Simulation summary

* HfSiO4 [I41/amd], vacancy of O next to a vacancy of O, charge +1, spin 1/2, about C2v symmetry, nucleus: Si with 2 O at 1.66 Å, with the most spin: DFT-HSE06 Voronoi spin population of the atom 0.406 electrons, integrated s spin density inside the atomic PAW sphere -0.003 electrons, p-projected spin magnetization within the atom's PAW sphere 0.097 electrons, d contribution to the site's PAW-sphere spin magnetisation 0.010 electrons
* the reaction Ti(CH2)Cl3* → TiCl3* + CH2* on Al-terminated Al3Ti(110): harmonic transition-state theory on RPBE//rev-vdW-DF2 decadic logarithm of the forward rate coefficient in s⁻¹ at 200 °C 6.7, decadic logarithm of the forward rate coefficient in s⁻¹ at 300 °C 7.9, decadic logarithm of the forward rate coefficient in s⁻¹ at 400 °C 8.7, log10 of the reverse rate constant in s⁻¹ at 300 °C, per site at unit coverages 7.6
* clean NiSi(010) surface (indexed in Pnma with b as the shortest axis), Cl atom (bonded to Si of the surface) of reacted BCl3 (split into BCl2 (on Ni and Si) and Cl (on Si)), θ = 0.89 nm⁻²: r²SCAN on r²SCAN+rVV10 geometries (remark: the thin slab distorts; the surface is metastable, as it has a lower form; other products may be lower) Cl Bader charge (ground state) -0.75 e, atoms-in-molecules (AIM) charge on Cl with the core vacancy present and its charge counted -0.08 e, core-hole-induced increase in the adsorbate's Bader electron count (overestimates CT) 0.43
* Ni(cyclo[CCHCHCHCH])(NO) adsorbed on Ni-terminated δ-Ni2Si(100) (axes b < a < c): RPBE//rev-vdW-DF2 (remark: the same calculation in rev-vdW-DF2 missed its lab check) reaction energy of formation from solid nickel and the gases CH4, NH3, H2O and H2 9.29 eV
* layered hexagonal Al0.75Sc0.25N with Zr donors on 6.25% of the cation sublattice and compensating metal-site vacancies on 2.08% of it, flat layers imposed, zero pressure, one Al32Sc12Zr3N48 SQS: r²SCAN+rVV10 Al effective coordination number 4.4, d_mean(Al), bond length 1.965 Å, Sc effective coordination number 4.8, d_mean(Sc), bond length 2.109 Å, Zr effective coordination number 4.8, d_mean(Zr), bond length 2.101 Å
* single Mo adatom on Ru(0001) covered by one pseudomorphic Au layer: DFT-PBEsol (remark: not checked against measurements; the added element's arrangement is assumed) adatom migration barrier for hopping in the most favorable direction 0.039 eV
* gaseous Ru(MeCp), name: (methylcyclopentadienyl)ruthenium: r²SCAN-D4//ωB97X-D3(BJ) E_elec(S = 3/2) − E_elec(S = 1/2) 0.35 eV
* wet-chemical oxidation by aqueous HO2⁻ of the Si-Si bond of Si(OH)2-Si on a Si(100)-like edge of a 10-atom Si cage cluster passivated with H, extra explicit H2O: 3, etchant: 1 mol/L, reaction type: multistep oxidation: PBE0-D3(BJ)/SMD//B3LYP-D4 (remark: this method missed its lab check) Gibbs free energy barrier at 25 °C (largest rise from the reactants or any preceding minimum) 41.8 kJ/mol, log10 of the per-bond transition state theory rate in s⁻¹ at 25 °C in 1 M etchant 5.5
* SiMe3(NHSiMe3) adsorbed on hydroxylated bixbyite Y2O3(111), with 3.1 bridging OH per nm², coverage 0.52 per nm², intact: r²SCAN+rVV10 shortest interfacial H-Y bond, adsorbate H to substrate Y 2.68 Å, shortest N-H···O hydrogen bond length, from adsorbate H to acceptor O 1.97 Å, largest Δr(N–H) upon adsorption 0.023 Å, largest Δr(Si–N) upon adsorption 0.018 Å, largest Δr(Si–C) upon adsorption 0.014 Å
* amorphous InGaZnO4 of low density (4.75 g/cm³), Ga atom (bonded to 4 O; 3.08 Å from the defect) at an O vacancy (charge +2; the missing O was bonded to 2 In, 1 Ga and 1 Zn; nearest metals Ga at 2.1 Å, In at 2.2 Å, In at 2.7 Å, Zn at 2.9 Å and Ga at 3.1 Å): DFT-r2SCAN (remark: such values missed their lab check; a learned potential made the glass; includes a lasting rearrangement of the glass) C_Q (e²qQ/h) of ⁷¹Ga 22.7 MHz, ηQ 0.27
* elementary step CNH2* → NH2* + C* on RhAl(110) with mixed Al/Rh termination: optB88-vdW//rev-vdW-DF2 (remark: the same calculation in rev-vdW-DF2 missed its lab check) barrier height from the adsorbed reactant to the transition state 1.57 eV
* gaseous RuF2Cl, name: chlorodifluororuthenium: B2GP-PLYP-D3(BJ)//ωB97X-D3(BJ) (remark: not checked against measurements; a ground state's spin is unsure) adiabatic ionization potential 10.16 eV
* aqueous-phase scission of the germanium–tellurium bond in GeH2(OH)-TeGeH3 (a molecular model for GeTe) by HF, 3 additional explicit H₂O, etchant at 1 mol L⁻¹, associative reaction path: ωB97M-V/C-PCM//B3LYP-D4 (remark: this method missed its lab check) Gibbs free energy barrier at 25 °C (largest rise from the reactants or any preceding minimum) 75.0 kJ/mol, log10 of the per-bond transition state theory rate in s⁻¹ at 25 °C in 1 M etchant -0.3
* gaseous Ge(hmds), name: (bis(trimethylsilyl)amido)germanium: ωB97M-V without VV10//ωB97X-D3(BJ) electric dipole moment 0.83 D
* solid Ga(iPr-guan)2(NMe2), molecular solid crystallizing in P21/c, primitive cell containing 4 formula units: rev-vdW-DF2 (remark: this method missed its lab check on differences between like compounds; this functional's sublimation energies depend on the pseudopotentials) energy of sublimation in the static-lattice approximation 130.9 kJ/mol, approximate solid-to-gas enthalpy change at 298 K (static energy change − 2RT) 126.0 kJ/mol, E_coh (relative to isolated molecules at the in-crystal geometry) 137.8 kJ/mol, single-molecule energy change on optimisation in vacuo from the solid-state geometry -6.8 kJ/mol
* gaseous InH2(OiPr), name: dihydrido(isopropoxo)indium: ωB97M-V without VV10//ωB97X-D3(BJ) (remark: not checked against measurements) static isotropic electronic polarizability α_iso 12.1 Å³